Calculated properties

HSE06 run on Rh5AgIn4 (P4/mmm), (101) surface, 12.5 Å thick film (remark: doubtful: it includes the strain energy of another functional's geometry) finished: surface formation energy = 1.9 J/m^2
PBEsol run on FeIr2Rh (I-4m2), (100) surface, 3.8 Å thick film finished: surface formation energy = 2.9 J/m^2
HSE06 run on In4Al2P3As3 (Pmm2), neutral V_As (site 1 of 3), 24-atom simulation cell, with respect to the elemental phases (remark: doubtful: it includes the strain energy of another functional's geometry) finished: defect formation energy = 3.6 eV
r2SCAN run on ZrTi3Ge2 (I4mm) finished: lattice constant a = 3.751 Å, c = 14.67 Å
rMS-RPBEl run on Ca2MgS3 (Immm), (100) surface, 11.6 Å thick film (remark: doubtful: it includes the strain energy of another functional's geometry) finished: surface formation energy = 0.8 J/m^2
HSE06 run on SrCa5Ag6 (P2/m), neutral V_Ag (next to 6 Ag, 6 Ca and 2 Sr), 24-atom simulation cell, with respect to the elemental phases (remark: doubtful: it includes the strain energy of another functional's geometry) finished: defect formation energy = 0.6 eV
HSE06 run on CdPbTa2O7 (Imma) finished: mass per unit volume = 8.954 g/cc, average nearest-neighbour interatomic distance = 2.051 Å, lattice constant a = 7.414 Å, b lattice parameter = 7.497 Å, c = 10.59 Å, average bond length from Pb to its 2 closest atoms = 2.459 Å
r²SCAN+SOC run on Ta2WSi2 (P4/mbm), (100) surface, 13.1 Å thick film finished: calculated E_g = 0.0 eV